First-principles data

* O/TiN(100) at a coverage of 22.4 atoms/nm² on the initially bare surface, recoil ejection of Ti from the surface, kick along the outward normal to the Ti atom, which has 5 Ti-O bonds to the surface and lies 2.15 Å below the highest atom, 0.71 nm² cell at 0 K, one trajectory after a recoil of 14.77 eV: r2SCAN molecular dynamics pull-back force on Ti at 7.18 fs 5.00 eV/Å, pull-back force on Ti at 15.03 fs 2.64 eV/Å, pull-back force on Ti at 22 fs 3.79 eV/Å, pull-back force on Ti at 31.2 fs 4.34 eV/Å, pull-back force on Ti at 41.99 fs 4.45 eV/Å, pull-back force on Ti at 53.05 fs 2.64 eV/Å